DFT results

DFT (r2SCAN) gives AuCu3-type In₃Y(211) surface a surface energy per unit area of 0.83 J m-2.
DFT (r2SCAN) gives Al₂Ga₃Ni₈Mn₂Si (space group #160) a modulus of rigidity of 46 GPa and a modulus of elasticity in tension of 126 GPa.
r2SCAN, for the best-conducting or the mean polarisation predicts that Ti2Nb3W5Si8N22 (space group P3m1) (remark: above a zero of ε1 at 1.78 eV that is too damped to count) has a first plasmon energy E_p (best-conducting or mean polarisation) of 16.78 eV.
r2SCAN+rVV10 gives Sc27Os9C34 (space group Cm) a current spin polarization P (majority minus minority) of 0.00 %, an rms Fermi velocity of 2.83 10⁵ m/s, a minimum plasma energy ħω_p over all directions of 0.76 eV, a ρλ product of 35.8 10⁻¹⁶ Ω m², a minimum ρλ over the transport axes of 14.3 10⁻¹⁶ Ω m² and a ρλ figure of merit along the least favorable axis of 187.6 10⁻¹⁶ Ω m².
In the lab, MnS (F-43m) shows a formation enthalpy of -47.6 kcal/mol (β, sphalerite, 298 K). DFT (r2SCAN) predicts that beta-MnS has an E_f of -1.12 eV/atom.
Meep, on r2SCAN predicts that Nb₅Sr₂O₉ (space group #123) has a wire-grid polarizer extinction ratio at 248 nm of 21.3 dB and a 248 nm transmittance as a wire-grid polarizer of 51 %.
DFT (r2SCAN) predicts that PtGeIr₂S₄ (space group #9) has a bulk modulus of 157 GPa.
DFT (r2SCAN) predicts that Sn₄PbZnNa₂ (space group #1) has a ρ of 5.66 g/cm³, an E_compound − E_competing phases of 24 meV/atom, a cohesive energy per atom of 2.58 eV/atom and a Fermi-level density of states of 0.02 per eV per atom.
r2SCAN, for the best-conducting or the mean polarisation predicts that Pt₃La₇ (space group #186) (remark: above a zero of ε1 at 3.18 eV that is too damped to count) has a first plasmon energy E_p (best-conducting or mean polarisation) of 10.87 eV.
hybrid DFT (HSE06) predicts that Ta₂AgNaN₄ (space group #164) has a calculated band-gap energy of 2.10 eV.
r2SCAN+rVV10 predicts that chalcopyrite GaAgTe₂(110) surface has a surface energy per unit area of 0.40 J m-2.
DFT (r2SCAN) predicts that AlRu₂Ge (space group #225) has a volume per atom of 13.3 A^3/atom.
r2SCAN+rVV10 predicts that the (10-17) surface of Bi2SF4 (space group R3m) (remark: perhaps lowered by a distortion) has a surface energy per unit area of 0.61 J m-2.
DFT (r2SCAN) gives ReAgBa₂N₄ (space group #11) a ρ of 7.11 g/cm³, an E_compound − E_competing phases of 12 meV/atom and a cohesive energy per atom of 4.87 eV/atom.
DFT (r2SCAN) gives Bi₄Co₄Zr₄ScNaTe₂ (space group #156) a ρ of 8.25 g/cm³ and a cohesive energy per atom of 4.42 eV/atom.
Meep, on r2SCAN+rVV10 with the gap of G0W0@r2SCAN predicts that PbSnO3 (space group R-3) (gap: G0W0, wavelength: 193, period: 100, width: 30, height: 150) has a wire-grid polarizer extinction ratio at 193 nm of 44.1 dB and a 193 nm transmittance as a wire-grid polarizer of 27 %.
r2SCAN, Reuss's bound at 300 K predicts that BeSiN₂ (space group #115) has a bulk modulus (Reuss bound) at 300 K calculated with r²SCAN of 237.5 GPa.
Boltzmann equation in PET-MAD, on a structure that the potential relaxed and DFT didn't gives SrCsSbO₃ (space group #198) (temperature: 300) a mean ratio of phonon linewidth to phonon frequency at 300 K from the Boltzmann equation with MLIP force constants of 9.93 %.
HSE06+D3 gives W₂SeS₃ (space group #187) a calculated band-gap energy of 1.28 eV.
DFT (r2SCAN) predicts that AlGa₃ (space group #221) has a ρ of 5.72 g/cm³, an E_compound − E_competing phases of 130 meV/atom, a cohesive energy per atom of 2.90 eV/atom and a Fermi-level density of states of 0.37 per eV per atom.
r2SCAN+rVV10 predicts that SnNa₂GeBr₆ (space group #146) has a bulk modulus of 10 GPa.
DFT (r2SCAN) predicts that the (11-20) surface of Mg4HgS5 (space group R3m) has a surface energy per unit area of 0.57 J m-2.
DFT (r2SCAN) predicts that Zr₂Sc₂YN₅ (space group #12) has an E_f of -2.03 eV/atom.
r2SCAN+rVV10 predicts that SrCaSe2 (space group R-3m) has an E_f of -2.35 eV/atom.
r2SCAN+DMFT at 600 K with no U on the anions predicts that TaTi₃Li₈N₈ (space group #164) (double counting: following, bands: r2scan, kelvin: 600, wavelength: 5000) has a calculated paramagnetic-state gap in the dynamical mean-field theory calculation of optical properties of 0.0 eV, a DMFT reflectance at 5000 nm of 85 %, a DMFT-calculated linear absorption coefficient for 5000 nm light of 24.0 per μm, a ∫σ_DMFT(ω)dω/∫σ_band(ω)dω for ħω below 0.5 eV of 92 %, a share of incident solar energy absorbed by a flat surface in DMFT of 73 % and a T_vis of a 10 nm metal film from DMFT of 71 %.
r2SCAN+rVV10 gives (PH₄)Br·3HF (space group #146) a modulus of rigidity of 3 GPa and a modulus of elasticity in tension of 9 GPa.
DFT-PBEsol predicts that Zr₂Hf₃C₂ (space group #156) has a net magnetic moment μ of 0.00 μB per atom.
hybrid DFT (HSE06) predicts that GaCuGe₂P₄ (space group #121) has a volume per atom of 19.4 A^3/atom.
DFT (r2SCAN) predicts that CuB6TeSe (space group Aea2) has a ρ of 4.46 g/cm³ and a cohesive energy per atom of 5.25 eV/atom.
DFT-PBEsol predicts that Zr₂CN (space group #227) has an E_f of -1.47 eV/atom.
DFT (r2SCAN) gives V₂TiO₃(101̄0) surface (space group #164) a work function φ of 3.59 eV.
Boltzmann transport in two models of scattering (r2SCAN's bands fitted to HSE06's, with spin-orbit coupling) predicts that WSi₂ (space group #21) has a two-signed S(600 K) of 71 μV/K.